DFT results

| Formula | Symmetry | Method | Result |
|---|---|---|---|
| MnP2S6 | C2 | r2SCAN+rVV10 | me* along b 2.2 m0; me*[100] 2.7 m0; conduction-band effective mass normal to the (001) plane 29 m0 |
| SrTmSi₄N₇ | P6₃mc | DFT (r2SCAN) | me* (∥ ab) 0.45 m0; me* along c 0.64 m0 |
| GdYSe2F2 | P4mm | DFT (r2SCAN) | me* (∥ ab) 0.34 m0; me* along c 1.2 m0 |
| C₇H₁₄ClN₁₀NdO₆ | P1̄ | r2SCAN+rVV10 | electron mass 9° off the [101̄] direction 8.5 m0; electron mass 3° off the [110] direction 19 m0; electron mass 15° off the [011̄] direction 33 m0 |
| At₂Cl | C2 | r2SCAN+rVV10 | electron effective mass at 5° from the c axis 0.71 m0; me* along b 0.74 m0; conduction-band effective mass 5° off the bc-plane normal 6.3 m0 |
| Ca₄MnN₄ (calcium manganese nitride) | P1̄ | DFT (r2SCAN) | electron effective mass me* (2° off the b-axis) 1.4 m0; electron mass 6° off the ab-plane normal 7.8 m0; electron effective mass m* parallel to the reciprocal axis a* 12 m0 |
| C₁₁H₁₁N₅O₄ | P1̄ | r2SCAN+rVV10 | me*[100] 3.6 m0 |
| Sc₂NpPuO₈ (scandium neptunium plutonium oxide) | Cmmm | DFT (r2SCAN) | me* along c 4.7 m0; me*[100] 14 m0; me* along b 48 m0 |
| Na₂MnCl₄ (sodium manganese chloride) | Cmmm | r2SCAN+U+rVV10 | me* along c 0.82 m0; me*[100] 35 m0 |
| LaAgSeS | R3̄m | r2SCAN+rVV10 | me* (∥ ab) 0.52 m0; me* along c 0.81 m0 |
| LaZn₃As₃ (lanthanum zinc arsenide) | R3̄ | DFT (r2SCAN) | me* (∥ ab) 0.43 m0; me* along c 1.4 m0 |
| Na3Ce2PuS6 | C2/m | DFT (r2SCAN) | me* along b 21 m0 |
| TlAg₂RuCl₈ (thallium silver ruthenium chloride) | P2/m | r2SCAN+rVV10 | electron mass 11° off the [101] direction 6.8 m0; electron mass 8° off the [101̄] direction 27 m0 |
| RaGeF6 | R-3 | DFT (r2SCAN) | me* (∥ ab) 0.52 m0; me* along c 0.58 m0 |
| Bi2Se2S | Pnma | r2SCAN+rVV10 | me*[100] 0.24 m0; me* along c 0.68 m0; me* along b 0.99 m0 |
| CsHgAsSe3 | P21/c | r2SCAN+rVV10 | electron mass 9° off the ab-plane normal 0.39 m0; electron effective mass me* at 9° from a 0.95 m0; me* along b 15 m0 |
| K2PdO2 | Immm | DFT (r2SCAN) | me* along b 1.7 m0; me*[100] 3.6 m0 |
| C₁₅H₁₃NO₄ | P1̄ | r2SCAN+rVV10 | conduction-band effective mass 8° off the bc-plane normal 1.9 m0; electron mass 8° off the [011] direction 21 m0 |
| aluminum monoselenide (AlSe) | C2/m | r2SCAN+rVV10 | me* along b 0.80 m0; electron mass 24° off the [101] direction 0.81 m0; electron mass 6° off the [101̄] direction 1.6 m0 |
| SnGeOF₂ | C2/m | r2SCAN+rVV10 | me* along b 0.87 m0; electron effective mass at 18° from the c axis 0.98 m0; conduction-band effective mass 18° off the bc-plane normal 3.4 m0 |
| Mg₂SiSe₄ | Pnma | DFT (r2SCAN) | me* along b 0.32 m0; me*[100] 0.39 m0; me* along c 1.6 m0 |
| C₁₆H₁₃FN₂O₆ | P2₁ | r2SCAN+rVV10 | me* along b 6.7 m0 |
| Tl₂ReBr₂F₄ | C2/m | r2SCAN+rVV10 | electron effective mass me* at 11° from a 4.0 m0; electron mass 11° off the ab-plane normal 11 m0; me* along b 14 m0 |
| Li₂TlGaO₄ (lithium thallium gallium oxide) | I4̄2m | DFT (r2SCAN) | me* (∥ ab) 0.30 m0; me* along c 0.33 m0 |
| Rb6H4S | Cmcm | r2SCAN+rVV10 | me*[100] 1.2 m0; me* along c 1.2 m0; me* along b 3.3 m0 |
| Ba₂LaInTe₅ (barium lanthanum indium telluride) | Cmc2₁ | r2SCAN+rVV10 | me*[100] 0.15 m0; me* along c 0.25 m0; me* along b 0.80 m0 |
| SrAs₂O₄ | C2/m | r2SCAN+rVV10 | electron effective mass at 2° from the c axis 0.64 m0; me* along b 1.1 m0; conduction-band effective mass 2° off the bc-plane normal 4.7 m0 |
| Sr₂Np₂O₇ (strontium neptunium oxide) | P2₁/m | DFT (r2SCAN) | me* along b 32 m0 |
| C₁₁H₉F₂N₅OS | P1̄ | r2SCAN+rVV10 | electron mass 16° off the [011̄] direction 3.9 m0; electron mass 7° off the [011] direction 6.3 m0 |
| Li2CeCoO4 | I-42m | r2SCAN+U | me* (∥ ab) 32 m0; me* along c 5.4 m0 |
| MnSn₃(PO₄)₄ | Pm | r2SCAN+U | me* along b 0.49 m0; conduction-band effective mass 25° off the bc-plane normal 1.6 m0; me* along [101] 1.9 m0 |
| K2Al(CO3)(PO4) | P21/m | DFT (r2SCAN) | electron effective mass m* parallel to the reciprocal axis a* 0.55 m0; me* along c 0.59 m0; me* along b 0.62 m0 |